Simulation summary

[r²SCAN on an unrelaxed geometry taken from a crystal] gaseous Mo(C11H19N2)3(NMe2) (C11H19N2 has SMILES CC(C)(C)c1cc(C(C)(C)C)[n-]n1), from the crystal with space group P-1, 2 formula units per primitive cell, an ordered model of a disordered crystal: energy of the S = 0 state relative to the S = 1 state = 88 kJ/mol, energy of the S = 2 state relative to the S = 1 state = 281 kJ/mol